Ca3BiO6 (space group R-3)
functional: r2SCAN meta-GGA
mean vibrational wavenumber of the Ca sublattice: 206 cm⁻¹
mean vibrational wavenumber of the Bi sublattice: 120 cm⁻¹
mean vibrational wavenumber of the O sublattice: 349 cm⁻¹

Co (space group Fm-3m), at 600 K
functional: r2SCAN meta-GGA
50% quantile of the κL-weighted phonon frequency distribution: 176 cm⁻¹
90% quantile of the κL-weighted phonon frequency distribution: 231 cm⁻¹

tetragonal In2SnS (space group I-42d, tetragonal)
functional: r²SCAN+rVV10
u_rms of In along c at 298 K: 0.138 angstrom
In RMS displacement ⊥ c at 298 K: 0.135 angstrom
u_rms of Sn along c at 298 K: 0.137 angstrom
Sn RMS displacement ⊥ c at 298 K: 0.130 angstrom
u_rms of S along c at 298 K: 0.120 angstrom
S RMS displacement ⊥ c at 298 K: 0.117 angstrom

CsCr5S8 (space group C2/m)
functional: r2SCAN meta-GGA
rms atomic displacement of cesium per Cartesian direction at 0 K: 0.046 angstrom
rms atomic displacement of chromium per Cartesian direction at 0 K: 0.042 angstrom
rms atomic displacement of sulfur per Cartesian direction at 0 K: 0.048 angstrom

orthorhombic LaAsTe (space group Pnma, orthorhombic), n-type carriers
functional: HSE06 with spin–orbit coupling
highest power factor normalised by the relaxation time at 300 K: 5.6 ×10¹⁰ W/(m K² s)
highest power factor normalised by the relaxation time at 600 K: 17 ×10¹⁰ W/(m K² s)
highest power factor normalised by the relaxation time at 900 K: 29 ×10¹⁰ W/(m K² s)

monoclinic LiErP4O12 (space group C2/c, monoclinic)
functional: r2SCAN meta-GGA
frequency of the most intense IR-active phonon: 1038 cm⁻¹
infrared intensity IIR of the strongest IR-active phonon: 2860 km/mol
sum of IR intensities: 13243 km/mol
highest infrared-active longitudinal optical mode frequency: 1340 cm⁻¹

monoclinic PrHo3S6 (space group P2_1/m, monoclinic), calculated at 600 K
functional: r2SCAN meta-GGA
median mean free path Λ of thermal energy carriers: 19 nm
median heat-carrier speed: 2.2 km/s
median lifetime of the phonons responsible for heat conduction: 8.8 ps

tetragonal SrCaSi2P4 (space group I-4, tetragonal)
functional: r2SCAN meta-GGA
Fröhlich α (holes): 0.926
E_bind of the hole polaron: 25 meV
effective mass of the hole polaron: 0.54 m_0
mean LO phonon frequency ωLO: 26 meV